- monoclinic TlSbO<sub>2</sub> [C2/c, #15]: HSE computed band gap 1.79 eV
- rhombohedral Pd<sub>2</sub>Sc<sub>2</sub>Se<sub>3</sub> [R-3m, #166]: HSE computed band gap 1.04 eV
- CsAlTe2 [C2/c]: an optimally tuned hybrid with spin-orbit coupling computed band gap 3.64 eV
- monoclinic Ag<sub>2</sub>Hg<sub>2</sub>SiSeS<sub>4</sub> [C2, #5]: G0W0 with spin-orbit coupling computed band gap 1.41 eV
- monoclinic CeTh<sub>7</sub>O<sub>16</sub> [C2/m, #12]: HSE computed band gap 3.51 eV
- MgVO2 [P2/c]: HSE computed band gap 3.23 eV
- CaSc7In8Te16 [C2/m]: r2SCAN+rVV10 computed band gap 0.00 eV
- AuHf7O16 [P1], no spin: r²SCAN computed band gap 0.70 eV